At the r2SCAN level, tantalum incorporated on the tungsten sublattice adjacent to chlorine incorporated on the sulfur sublattice in 2H-S2W [P63/mmc, hexagonal] (2H polytype, experimental lattice constants, charge state 0) (remark: such values missed their lab check, which had only other elements) shows an initial-state S 2p binding-energy shift from the perfect crystal (mean over 2 atoms 4.1 Å from the defect's centre) of 0.07 eV and an initial-state W 4f binding-energy shift from the perfect crystal (mean over 2 atoms 4.1 Å from the defect's centre) of -0.13 eV.